First-principles data

Crystal & Case & Theory & Remark & Result \\
\hline
2×1-reconstructed Si(001), otherwise Br-terminated & reaction AsH3(g) → AsH2* + H* (dissociative adsorption) at the two atoms of one dimer (bare Si and bare Si), 2.36 nm² cell & transition-state theory on HSE06-D3(BJ)//r2SCAN+rVV10 with a ωB97M-V cluster correction & r2SCAN+rVV10 missed its lab check on barriers & log10 of the rate constant in s⁻¹ from the adsorbed state at 1000 °C 9.8 \\
otherwise clean Si(001)-2×1, with its top layer of Ge & reaction SiCl2* → SiCl* + Cl* (decomposition of an adsorbed fragment; the group's Cl moves to a surface Ge atom that is bonded to its site) bridging neighbouring atoms of two dimers in one row (Ge and Ge), 2.36 nm² cell & transition-state theory on HSE06-D3(BJ)//r2SCAN+rVV10 & r2SCAN+rVV10 missed its lab check on barriers; the reference surface relaxed to a lower form & log10(k/s⁻¹) at 400 °C 7.3; log10(k/s⁻¹) at 600 °C 8.6; log10(k/s⁻¹) at 800 °C 9.3; log10(k/s⁻¹) at 1000 °C 9.9 \\